Relaxed structures from a DFT study of the aqueous oxidation of the Ge-H bond of GeH(GeH3)2-H (a cluster model of germanium) by Cl2; 3 further explicit waters, one-step oxidation

They can include metastable forms and fragments. Learned potentials proposed many of the starting structures.

The products' complex (2 Cl, 3 Ge, 14 H and 3 O atoms, singlet), relaxed in B3LYP-D4 in a continuum of water:
22
pbc="F F F"
Ge 1.298 0.796 1.478
Ge 0.347 2.542 0.063
Ge -2.034 2.437 -0.462
H -0.725 -2.625 0.03
Cl 0.468 4.392 1.436
Cl 0.321 0.174 -1.972
O 2.018 -2.136 -0.777
O -1.685 -1.674 -0.51
O 0.069 -3.244 0.347
H 2.653 0.323 0.918
H 0.332 -0.397 1.561
H 1.516 1.364 2.896
H 1.254 3.041 -1.074
H -2.765 3.587 0.264
H -2.269 2.57 -1.978
H -2.611 1.098 0.031
H 2.624 -1.75 -0.123
H 1.567 -1.357 -1.195
H -2.116 -1.155 0.189
H -1.123 -1.021 -1.004
H -0.071 -4.135 -0.02
H 0.934 -2.833 -0.098
